formula; space group; case; theory; remark; result; experimental value
hexagonal TaPbSe2; P-6m2, hexagonal; -3% uniaxial deformation along [11-20]; DFT (r2SCAN); doubtful; energy difference ΔE with respect to the unstrained lattice 7.998 meV per atom; -
rutile SnO2; P42/mnm; -; AM05; -; computed energy band gap 0.93 eV; band gap 3.5 eV (approximate)
trigonal Pb3S2Se; P-3m1, trigonal; -0.75% uniaxial deformation along [0001]; DFT-PBE; -; "energy difference ΔE with respect to the unstrained lattice 0.274 meV per atom; uniaxial stress (+ tensile, − compressive) -0.372 GPa"; -
O3-sodium cobalt oxide; -; +0.8% uniaxial deformation along [1-100]; vdW-DF2; -; "energy difference ΔE with respect to the unstrained lattice 0.518 meV per atom; uniaxial stress (+ tensile, − compressive) 2.047 GPa"; -
tetragonal YSc4GaN6; P4mm, tetragonal; +1% uniaxial deformation along [001]; SevenNet-l3i5+D3(BJ) (machine-learned potential); -; "energy difference ΔE with respect to the unstrained lattice 0.607 meV per atom; uniaxial stress (+ tensile, − compressive) 1.552 GPa"; -
trigonal MgCdCo4O6; P3m1, trigonal; -; CHGNet 0.3.0 (machine-learned potential); -; "shear modulus (VRH average) 18.92 GPa; VRH-averaged elastic modulus E 53.26 GPa; elastic modulus C11 122.7 GPa; elastic modulus C12 82.07 GPa; elastic modulus C13 81.85 GPa; elastic modulus C33 126.2 GPa"; -
AlB3N4; Pmm2; at 4.5 GPa; MACE-MPA-0+D3(BJ) (machine-learned potential); -; average volume per atom 9.1 Å³/atom; -
CsCl-type PtAl; -; -; DFT-PBE; -; "DOS within ~0.2 eV of EF 0.337 states/eV per atom; Fermi-surface average of vF 10.03 10⁵ m/s"; -
HfNb2VO8; Cmmm; +0.8% uniaxial strain along [001]; DFT (r2SCAN); -; "spin polarisation in the vicinity of the Fermi level 87.16 %; max. atomic spin moment ms 1.880 Bohr magnetons"; -
Sc4InGaN6; C2/m; -; PET-OMat-S+D3(BJ) (machine-learned potential); -; average volume per atom 11.2 Å³/atom; -
rhombohedral PZT 60/40 (Pb5Zr3Ti2O15); R3m, rhombohedral; +2.4% (0001) biaxial strain; DFT-PBE; -; average volume per atom 14.6 Å³/atom; -
orthorhombic CuZnSe2; Pmc21, orthorhombic; -; rSCAN; -; computed energy band gap 0.00 eV; -